## Ga2SSe2 (Cm), (010) face, t_film = 9.4 Å
optPBE-vdW results
IP: 5.86 eV

## InScS3, neutral missing S atom (next to 2 In and 1 Sc) in a sheet, supercell of 20 atoms
DFT (r2SCAN) results
remark: doubtful
IP: 6.53 eV

## ZrCu2SSeTe (C2/m), (001) face, t_film = 7.0 Å
DFT (r2SCAN) results
IP: 4.30 eV

## TlLiCl4 (C2/m), 2D sheet, 2L
DFT (LDA) results
IP: 8.03 eV

## CdCN2 (R-3m), (10-10) surface, 6.1 Å film
hybrid DFT (HSE06) results
IP: 5.89 eV

## ZnCu2SiS3Se (Cm), (010) face, t_film = 14.8 Å
r2SCAN+D3(BJ) results
IP: 5.64 eV

## CuKTe (P6_3/mmc), (11-20) face, t_film = 11.0 Å
hybrid DFT (HSE06) results
IP: 4.50 eV

## Hf2SSe3 (P2/m), sheet, 1 layer
DFT (LDA) results
IP: 5.88 eV

## ZrSSe (P2/m), 2D sheet, 4L
HISS results
IP: 6.81 eV

## ordered Mg0.2Cd0.8Se (Cm), (010) face, t_film = 4.3 Å
r2SCAN+D4 results
IP: 6.13 eV

## CuYS2 (Pnma), (100) face, t_film = 19.9 Å
hybrid DFT (HSE06) results
IP: 6.21 eV

## GdKTe4 (P4/nbm), (100) face, t_film = 13.5 Å
HSE12s results
IP: 4.98 eV

## ordered Mg0.5Zn0.5S (P3m1), (11-20) face, t_film = 5.8 Å
mBEEF results
IP: 6.68 eV

## GaYI4 (C2/m), 2D sheet, 2L
hybrid DFT (HSE06) results
IP: 5.66 eV

## BiAgBaSe3 (P2_1/m), (010) face, t_film = 6.4 Å
HISS results
IP: 5.23 eV

## ZnBi2O6 (P-31m), (10-11) surface, 9.7 Å film
optPBE-vdW results
IP: 7.49 eV